Calculated properties

crystal & space group & functional & remark & energy of mixing from Mg7SiN6 and Mg7GeN6 in the Ibam structure [meV/atom] \\
\hline
ordered Mg$_7$Si$_{0.5}$Ge$_{0.5}$N$_6$ & I222, No. 23 & BLYP & doubtful: it includes the strain energy of another functional's geometry & 2.365 \\